{"compound": "RbFe2As2", "space_group": "I4/mmm", "method": "LDA", "remark": "doubtful: it relaxed to a cell whose proportions differ from the given one's by over 8%", "DOS within ~0.4 eV of EF [states/eV per atom]": 0.803, "near-EF spin polarization [%]": -52.22, "maximum site-projected spin moment [μB]": 0.805}
{"compound": "MoZrC", "space_group": "#157", "system": "in the TiMoC lattice", "method": "MS1", "DOS within ~0.2 eV of EF [states/eV per atom]": 0.535}
{"compound": "LiAgSrSi2", "space_group": "#119", "method": "PBEsol", "DOS within ~0.2 eV of EF [states/eV per atom]": 0.336, "G_VRH [GPa]": 43.34, "polycrystalline Young's modulus (Hill) [GPa]": 105.5, "stiffness matrix element C11 [GPa]": 113.1, "stiffness matrix element C12 [GPa]": 26.17, "stiffness matrix element C13 [GPa]": 42.40}
{"compound": "CuLiS", "space_group": "#63", "method": "HSE06", "computed electronic band gap [eV]": 2.04, "experimental value": "CuLiS (phase not stated): optical gap = 2.0 eV (indirect transition assumed, sputtered film, optical transmission and reflection)"}
{"compound": "RbAuF6", "space_group": "R-3", "method": "r2SCAN+D3(BJ)-ATM", "mh* (harmonic average over directions) [m_0]": 4.525}
{"compound": "Li3HfZr2Se6", "space_group": "P-31m", "method": "SCAN+rVV10", "DOS within ~0.4 eV of EF [states/eV per atom]": 0.383, "mixing enthalpy with respect to P-3m1 LiZrSe2 and P-3m1 LiHfSe2 [meV per atom]": -1.197}
{"compound": "CuRhIrSi", "space_group": "#216", "method": "PBEsol", "B0 [GPa]": 271}
{"compound": "InCuPt2", "space_group": "#225", "method": "HSE06", "E_f [eV per atom]": -0.46}
{"compound": "LiZnPtSn", "space_group": "F-43m", "method": "PBEsol", "stiffness matrix element C44 [GPa]": 60.26, "Poisson's ratio (Voigt–Reuss–Hill average)": 0.377}
{"compound": "SnMgPb2S4", "space_group": "#10", "system": "in the Pb2MgSnSe4 lattice", "method": "TASK", "computed minimum direct band gap [eV]": 1.119}
{"compound": "PbRaSe2", "space_group": "#166", "method": "r2SCAN", "softest optical mode frequency at q = 0 (negative if unstable) [cm⁻¹]": 30.98, "orientationally averaged electronic relative permittivity εr,∞": 7.476, "orientationally averaged refractive index in the long-wavelength limit": 2.734}
{"compound": "RhRbF6", "space_group": "#166", "method": "HSE06", "computed electronic band gap [eV]": 1.97}
{"compound": "chalcopyrite TlCuTe2", "system": "-1% equibiaxial strain in (001)", "method": "PBEsol", "DOS within ~0.2 eV of EF [states/eV per atom]": 0.119, "E_strained − E_unstrained [meV per atom]": 0.955, "mean biaxial stress (tension positive) [GPa]": -0.519}
{"compound": "HfGeSi2O8", "space_group": "#71", "method": "r2SCAN", "softest optical mode frequency at q = 0 (negative if unstable) [cm⁻¹]": 51.68}
{"compound": "Ga2PdCuTi2", "space_group": "#187", "method": "vdW-DF3-opt1", "DOS within ~0.2 eV of EF [states/eV per atom]": 0.759}
{"compound": "Zr2Hf2N3", "space_group": "#139", "method": "optPBE-vdW", "remark": "doubtful: it includes the strain energy of another functional's geometry", "E_f [eV per atom]": -1.63}